Task: estimate the r²SCAN result for AuCu<sub>3</sub>Zn<sub>4</sub> [Im-3m].
Answer: net magnetic moment 0.00 μB/atom

Task: estimate the r²SCAN result for Sr2RhNbO6 [P21/m].
Answer: formation energy -2.66 eV/atom